Calculated properties

An interstitial O atom next to an interstitial N atom in 4H-carborundum (4H polytype, charge +1, Cs symmetry, local vibrational mode: the 2nd highest of 5 found about its light atoms) was studied in HSE06 at r2SCAN's lattice, where its wave number within the harmonic approximation equals 1154 1/cm. L12 NbZn3 was studied in r2SCAN+SOC (remark: not checked against measurements), where its combined area of the spin-up and spin-down Fermi surfaces equals 20.4 Å⁻², its average Fermi velocity equals 6.50 ×10⁵ m/s and its Fermi-level DOS per atom equals 0.321 states/(eV atom). Within optB88-vdW//rev-vdW-DF2, HCl adsorbed on the Mo/N-terminated (001) surface of β-Mo2N (remark: the same calculation in rev-vdW-DF2 missed its lab check on binding energies; some starts fell apart, so it may be short-lived) is found to have an adsorption free energy in the harmonic approximation at 200 °C and 10 Pa of 0.51 eV, an adsorption free energy in the harmonic approximation at 300 °C and 10 Pa of 0.70 eV and an adsorption free energy in the harmonic approximation at 400 °C and 10 Pa of 0.89 eV. Within HISS, a Co dopant on a Hf site in ordered Hf0.5Zr0.5O2 (Pc) (N↑ − N↓ equivalent to 4 μB at q = -1 and 3 μB at q = -2) (remark: the host also self-traps holes; such values missed their lab check) is found to have an Eem for hole capture at q = -2 (vertical, if radiative) of 1.12 eV and a vertical valence-band-to-defect transition energy, initial charge -1 of 3.47 eV.